We ran r²SCAN on Cd6S4SeTe (space group P3m1) and found that its average electron effective mass is 0.12 m0.
We ran vdW-DF-cx on trigonal NiPdCoSi₆ (space group P3m1) (remark: doubtful: it includes the strain energy of another functional's geometry) and found that its E_form is -0.35 eV atom⁻¹.